First-principles data

When polar orthorhombic (Pca21) Hf0.5Zr0.5O2 with Gd on 12.5% of the cation sites and compensating vacancies on 3.12% of the O sites (stress-free, one quasi-random Hf14Zr14Gd4O62 cell) is calculated with DFT-LDA, the direction-averaged clamped-strain static permittivity is 24.7, the ε11^S (static, a = long axis) is 21.1, the low-frequency dielectric constant along [010], clamped cell is 25.0 and the ε33^S (static, polar axis c) is 28.1.
When C-doped monoclinic ZrO2 (P21/c) with 12.5% of cation sites substituted (stress-free, one quasi-random Zr28C4O64 cell) is calculated with r2SCAN+rVV10, the direction-averaged clamped-strain static permittivity is 16.7, the smallest principal component of the clamped static dielectric tensor is 15.7, the intermediate principal value of the clamped static dielectric tensor is 16.5 and the maximum principal value of the clamped static dielectric tensor (constant strain) is 17.9.